Calculated properties

At the WC level, CdZnSc4O8 [F-43m] shows a volume of 12.3 A^3/atom.
According to PET-OMat-S (machine-learned potential), GeSiC [Imm2] (+1% biaxial strain in the (001) plane) has a volume of 14.7 A^3/atom.